In2GaF5 (space group I4mm), +2% uniaxial strain along [110], other dimensions held by rVV10 => calculated smallest direct gap 2.680 eV
Mg3 S3 Se2 Zn2 (space group #160), at 3 GPa by CAM-B3LYP => calculated smallest direct gap 6.016 eV